PBEsol gives Li4H4SeSO10 in P1 an E_f of -1.56 eV per atom.
PBE+D3(BJ) gives a 2D sheet of hexagonal MoSeTe in P6_3mc, #186 (number of layers: 1) an E_f of -0.33 eV per atom.
PET-MAD-S 1.6 (machine-learned potential) gives In6Ga4P6Sb3As in Pm an E_f of -0.30 eV per atom.
PBEsol gives monoclinic ordered Hf0.4Zr0.6N in C2/m, #12 (remark: doubtful: it includes the strain energy of another functional's geometry) an E_f of -1.93 eV per atom.
PBE predicts that orthorhombic SRO (remark: doubtful: it includes the strain energy of another functional's geometry) has an E_f of -1.75 eV per atom.
r2SCAN predicts that cubic ordered Sn0.375Si0.125Ge0.5 in P-43m, #215 has an E_f of 0.06 eV per atom.
LAK gives trigonal Cs2PtC2 in P-3m1, #164 (remark: doubtful: it includes the strain energy of another functional's geometry) an E_f of -0.33 eV per atom.
PBE predicts that Sn4GeC3 in P-43m has an E_f of 0.78 eV per atom.
PBE gives Heusler LiAg2Sn in Fm-3m, #225 (remark: doubtful: it includes the strain energy of another functional's geometry) an E_f of -0.20 eV per atom.
PET-OMAD-S (machine-learned potential) gives Sn4S5Se3 in Cm (remark: doubtful: it includes the strain energy of another functional's geometry) an E_f of -0.39 eV per atom.
PET-OMat-S (machine-learned potential) gives a 2D sheet of orthorhombic MoReS4 in Pmmn, #59 (number of layers: 1) (remark: doubtful: it includes the strain energy of another functional's geometry) an E_f of -0.63 eV per atom.
LDA predicts that Sr3Ca3Hg4 in Amm2 (remark: doubtful: it includes the strain energy of another functional's geometry) has an E_f of -0.52 eV per atom.
PBE gives orthorhombic ordered In0.125Ga0.125Al0.75 in Immm, #71 (remark: doubtful: it includes the strain energy of another functional's geometry) an E_f of 0.09 eV per atom.
r2SCAN gives monoclinic TiTaGe2Si2 in C2, #5 an E_f of -0.36 eV per atom.
PET-OMAD-S (machine-learned potential) gives monoclinic ordered GeS0.5Se0.5 in P2_1/m, #11 (remark: doubtful: it includes the strain energy of another functional's geometry) an E_f of -0.24 eV per atom.
LDA gives titania-B (remark: doubtful: it includes the strain energy of another functional's geometry) an E_f of -3.37 eV per atom. In experiments on TiO2 (rutile, P42/mnm), the formation enthalpy is -3.26 eV/atom (298.15 K).